PF3 (P63), at 2 GPa by DFT (LDA) (remark: doubtful) => effective mass of electrons 1.85 m₀
HfGeN₂O (#9), (001)-plane biaxial strain: -1.5%, cell clamped out of plane by mBJ => effective mass of electrons 2.09 m₀
IrAuS₄ (#10), (001)-plane biaxial strain: +2.25%, cell clamped out of plane by DFT-PBEsol (remark: doubtful) => effective mass of electrons 0.44 m₀
BiAsTe (#62) by DFT-r2SCAN => effective mass of electrons 0.33 m₀